First-principles data

Within r²SCAN, tantalum at the Σ5 (001) twist grain boundary in face-centered cubic copper (one solute atom per 0.64 nm²) (remark: this method missed its lab check) is found to have a segregation energy at the most stable site, relative to a substitutional site in bulk Cu (negative = favorable segregation) of -0.49 eV.